Simulation summary

Task: estimate the DFT-HSE06 result for tetragonal CsRbGeI4 [I4mm].
Answer: calculated E_g^dir 1.31 eV, calculated band gap including spin-orbit coupling 1.17 eV and calculated direct band gap with SOC 1.17 eV

Task: estimate the DFT-r2SCAN result for rhombohedral Ca3Rh8In [R3m].
Answer: color coordinate L* 85, a* coordinate in CIELAB color space 1, b* value 2 and CIELAB chroma C* 3

Task: estimate the DFT-r2SCAN result for orthorhombic YAu2Ge [Cmcm].
Answer: unscreened plasma frequency 3.71 eV, rms electron group velocity at E_F 5.27 ×10⁵ m/s, ρ_0λ product 20.5 ×10⁻¹⁶ Ω m², lowest free-carrier plasma energy 2.89 eV, highest plasma frequency ω_p in any direction 4.81 eV and ρλ product along the best axis 13.2 ×10⁻¹⁶ Ω m²

Q: What does DFT-HSE06 give for monoclinic KTlRuCl6 [C2]?
A: The calculated energy gap is 1.61 eV.

Q: What does DFT-r2SCAN give for Y3Mg3PtSi2 [P-62m]?
A: The imaginary part of the interband dielectric function at 3 eV is 13 and the imaginary part of the interband dielectric function at 5 eV is 7.3.

Task: estimate the r2SCAN+rVV10 result for monoclinic BaP3 [C2/m].
Answer: ΔE_hull 0.0 meV/atom, cohesive energy (E_coh) 4.07 eV/atom and ρ 3.89 g/cm³

Q: What does DFT-r2SCAN give for tetragonal Ti2Rh9Pd [P4/mmm]?
A: The magnitude of the Pd quadrupole coupling constant is 40.3 MHz and the Pd NQR frequency ν_NQR (highest line) is 12.1 MHz.

Q: What does DFT-r2SCAN give for triclinic Pd2Au3Bi2 [P-1]?
A: The width of the hyperbolic region is 0.00 eV and the mean interband ε″ (800–2500 nm) is 42.

Q: What does DFT-r2SCAN give for tetragonal HfZr2Pt [P4/mmm]?
A: The color coordinate L* is 84, the a* coordinate in CIELAB color space is -2, the b* value is 10 and the CIELAB chroma C* is 10.

Task: estimate the DFT-r2SCAN result for RbNa4Ag3F12 [Im-3].
Answer: cell volume per atom 14.2 Å3/atom

Q: What does DFT-r2SCAN give for triclinic SrPuO2(SeO3)2 [P-1]?
A: The magnetic moment is 0.17 μ_B/atom.

Q: What does r2SCAN+rVV10 give for trigonal WMoTe2Se2 [P3m1]?
A: The average Bader charge of W is 0.95 e, the average Bader charge of Mo is 0.86 e, the average Bader charge of Te is -0.32 e and the average Bader charge of Se is -0.59 e.

Q: What does DFT-r2SCAN give for Li3Sc2(PO4)3 [P21/c]?
A: The electron m* (∥ b) is 14 mₑ, the a-axis electron effective mass is 29 mₑ and the effective mass of electrons along the ab-plane normal is 43 mₑ.

Task: estimate the r2SCAN + SOC result for C16H14NPS2 [Pc].
Answer: spin splitting of the valence band 0.00 meV and conduction band spin-splitting energy 2 meV

Task: estimate the DFT-r2SCAN result for lithium tungstate-IV [C2/c].
Answer: E_f -2.42 eV/atom
Experiment gives Li2WO4 (R-3) a formation enthalpy of -1603 kJ/mol.

Task: estimate the DFT-r2SCAN result for monoclinic K2CaZn2O4 [C2/m].
Answer: hole effective mass along [001] 1.9 mₑ, effective hole mass parallel to b 2.2 mₑ and hole effective mass perpendicular to the bc plane 32 mₑ

Q: What does DFT-r2SCAN give for La2Pd4Ga5 [Fmmm]?
A: The occupation n_4s per Ga atom is 1.1, the Ga 4s-band center vs. E_F (occupied states) is -6.75 eV, the occupation n_4p per Ga atom is 2.1 and the Ga 4p-band center vs. E_F (occupied states) is -3.11 eV.

Q: What does DFT-r2SCAN give for monoclinic Er3FeSi3 [C2/m]?
A: The first-neighbor distance r(Fe–Si) is 2.37 angstrom, the shortest Si–Si bond length is 2.49 angstrom and the first-neighbor distance r(Er–Si) is 2.88 angstrom.

Task: estimate the DFT-r2SCAN result for NiRuSi [Pnma].
Answer: first-neighbor distance r(Ni–Si) 2.26 angstrom and first-neighbor distance r(Ru–Si) 2.44 angstrom

Task: estimate the DFT-r2SCAN result for orthorhombic Ba2Mg5Zn5 [Pmmm].
Answer: width of the hyperbolic region 0.00 eV and mean interband ε″ (800–2500 nm) 41

Task: estimate the r2SCAN+rVV10 result for Sr2AgBiS4 [P2/m].
Answer: occupied S 3p band center relative to the valence band maximum -2.37 eV

Q: What does DFT-r2SCAN give for rhombohedral Sc4NiRh2Ga [R-3m]?
A: The width of the hyperbolic region is 0.00 eV and the mean interband ε″ (800–2500 nm) is 29.

Q: What does r2SCAN + SOC give for rhombohedral Li3Cr3TiO8 [R-3m]?
A: The anisotropy constant K is 0.21 MJ/m³ and the magnetocrystalline anisotropy energy is 0.063 meV per magnetic atom.

Task: estimate the DFT-r2SCAN result for orthorhombic Li3ReH6 [Cmc2_1].
Answer: effective mass of electrons 1.00 mₑ